{"formula": "Si2Ta", "sg": "P6_222", "case": "zirconium impurity atoms dissolved, rich limits from the elemental reference phases or the onset of spontaneous vacancy formation, neglecting secondary compound phases", "xc": "PBEsol on r²SCAN geometries", "remark": "the same calculation in r2SCAN missed its lab check; this route is in doubt", "activation energy for Ta-vacancy-mediated diffusion at equilibrium under Ta-rich conditions, referenced to the most stable site [eV]": 8.84, "Q (V_Ta mechanism, equilibrium, Si-rich, from the most stable site) [eV]": 7.10}
{"formula": "GaN", "sg": "F-43m", "case": "fully relaxed (111)[11-2] shear deformation", "xc": "RPBE", "shear stress based on instantaneous area at a shear strain γ of 42% [GPa]": 15.6, "shear stress based on instantaneous area at a shear strain γ of 45.5% [GPa]": 16.2, "shear stress based on instantaneous area at a shear strain γ of 49% [GPa]": 16.3, "shear stress based on instantaneous area at a shear strain γ of 52.5% [GPa]": 15.9}
{"formula": "Zn-substituted m-phase Hf0.5Zr0.5O2 (P21/c) with a Zn cation fraction of 3.12% and a compensating O-vacancy fraction of 1.56%", "case": "lattice-matched to the polar phase's (111) plane under 0% biaxial strain, own minimum-energy orientation, cation disorder from a single Zr16Hf15ZnO63 SQS", "xc": "PBEsol", "remark": "not checked against measurements; the monoclinic phase is strongly distorted", "energy difference from the polar Pca2_1 film, E − E_film(Pca2_1) [meV per formula unit]": 35.7}
{"formula": "the gas-phase dissociation PdF(acac) → Pd(acac) + F", "case": "acac: acetylacetonato", "xc": "B2GP-PLYP-D3(BJ)//ωB97X-D3(BJ)", "remark": "not checked against measurements", "dissociation energy at 0 K [eV]": 3.43}
{"formula": "CO2* → CO* + O* on Si-terminated Mo3Si(110) with 17.0 O nm⁻² preadsorbed", "case": "simulation cell of 1.35 nm² in the surface plane", "xc": "harmonic transition-state theory on optB88-vdW//rev-vdW-DF2", "remark": "the same calculation in rev-vdW-DF2 missed its lab check on clean surfaces' barriers; the surface itself rearranges; the layer rearranges into a lower form than its reference; an adsorbed state may be short-lived; the layer has a lower arrangement that the search missed; counts from the reactant's rearranged layer; the top may be too high, as its layer is in a higher form than the reactant's; the search may have missed a lower arrangement of the layer; may include a further rebuilding of the surface", "log10 of the forward rate coefficient in s⁻¹ at 200 °C": -4.3, "log10 of the forward rate coefficient in s⁻¹ at 300 °C": -1.3, "log10 of the forward rate coefficient in s⁻¹ at 400 °C": 0.7}
{"formula": "(-111)-oriented monoclinic HfO2 after surface hydroxylation (2.3 × 10¹⁴ terminal and 2.3 × 10¹⁴ bridging OH groups/cm²)", "case": "adsorbed product of the step O-Si(OEt)3* + H2O → O-Si(OH)(OEt)2* + EtOH (earlier: Si(OEt)4 binds at O-H and loses OEt as EtOH), surface concentration Γ = 0.76 nm⁻²", "xc": "r²SCAN on r²SCAN+rVV10 geometries", "remark": "the product may have lower forms", "ΔE_vac (adsorbate-covered minus adsorbate-free surface) [eV]": -0.35}
{"formula": "Ge4S3Se", "sg": "P-1", "case": "C-on-S substitution, ordered alloy, Wyckoff position 2i, coordinated by 3 Ge at an average distance of 2.43 Å", "xc": "DD-RSH-CAM", "remark": "a charge may not be stable; a further charge may be stable", "maximum stable charge state [e]": 4}
{"formula": "baddeleyite (O2Zr)", "case": "vanadium-on-Zr substitution, μ_tot(q = -1) = 2 μB, μ_tot(q = -2) = 3 μB", "xc": "r²SCAN", "remark": "this method missed its lab check", "(-1/-2) double acceptor level above the valence band [eV]": 3.80, "(-1/-2) double acceptor level below the conduction band [eV]": 0.35}
{"formula": "gaseous TaCpCl4", "case": "name: tetrachloro(cyclopentadienyl)tantalum", "xc": "G0W0@ωB97X-D3(BJ)//ωB97X-D3(BJ)", "remark": "not checked against measurements", "ionization energy of occupied level 13, counted from the highest, degenerate levels grouped [eV]": 19.5, "ionization energy of occupied level 14, counted from the highest, degenerate levels grouped [eV]": 24.1, "ionization energy of occupied level 15, counted from the highest, degenerate levels grouped [eV]": 24.2, "ionization energy of occupied level 16, counted from the highest, degenerate levels grouped [eV]": 24.7, "ionization energy of occupied level 17, counted from the highest, degenerate levels grouped [eV]": 28.9}
{"formula": "parallel heterobilayer of MgCl2 on HfS2 with AbC BcA stacking", "case": "bottom-up stacking notation, uppercase anions, strained into a commensurate 1×1 cell", "xc": "r²SCAN+rVV10", "remark": "not checked against measurements", "stacking energy relative to AbC AbC [meV per unit cell]": 6.40, "distance from the top atomic plane of the lower layer to the bottom atomic plane of the upper layer [Å]": 3.162, "change in electrostatic potential from the bottom vacuum to the top vacuum [mV]": 56.9, "interlayer shear phonon frequency with the layers treated as rigid [1/cm]": 15.6, "ω_LBM (rigid layers) [1/cm]": 37.3, "sheet density of electrons donated by the lower layer to the upper layer [×10¹² cm⁻²]": -1.47}
{"formula": "Mn-doped Si3Ge (P-4m2, 2.08% of Si sites substituted, 7.5×10²⁰ cm⁻³)", "case": "chemically ordered alloy, neutral supercell dopants, site coordinated by 2 Si + 2 Ge, host r2SCAN lattice constants, mm2 site symmetry", "xc": "r²SCAN", "remark": "not checked against measurements; another form is close in energy, and other methods may prefer it", "average linear lattice strain if the cell were allowed to relax [%]": 0.090, "c-axis lattice strain upon cell relaxation [%]": 0.040, "in-plane lattice strain (⊥ c) on relaxing the cell [%]": 0.115, "linear lattice strain per unit dopant concentration [Å³]": 1.20, "theoretical energy gap change attributable purely to doping-induced lattice strain [eV]": 0.010}
{"formula": "aqueous In-O scission with HF2⁻ as the etching species (InF2(H2O)-OIn(OH)2(H2O) cluster for In2O3)", "case": "pathway with the entering group first bound to the metal, at 1 M etchant with 3 more explicit waters", "xc": "ωB97M-V/SMD//B3LYP-D4", "remark": "this method missed its lab check; includes the metal's uptake of water; the metal may hold too few waters; forms with a further bridge, which can be much lower, were left out", "Gibbs free energy of the fourth transition state (In-O bond cleavage) relative to the separated reactants at 25 °C [kJ/mol]": -57.8, "G(product complex) − G(separated reactants) at 25 °C [kJ/mol]": -76.5}